First-principles data

ωB97X-D3(BJ) run on TS of the silylation MoF5(g) + SiH4(g) → Mo(SiH3)F4(g) + HF(g), along the doublet reaction coordinate finished: unsigned imaginary frequency ν_i = 1007 cm^-1, Mo–H bond length (additional bond between the reactants) = 1.94 Å, order of the additional molybdenum-hydrogen bond between the two reacting species from Mayer analysis = 0.21, total Hirshfeld charge of the reactant 1 fragment = -0.17 e, summed atomic spin populations Σρ_spin of the reactant 1 fragment = 1.03
LAK + Boltzmann transport with a constant mean free path run on Al2IrLi (Fm-3m), crystal structure from r2SCAN (remark: the same calculation in r2SCAN missed its lab check) finished: apparent Hall density at T = 295 K based on the magnitude of the average R_H = 14.4 ×10²² cm⁻³, Hall mobility per nanometre of carrier mean free path (T = 295 K) = 0.511 cm² V⁻¹ s⁻¹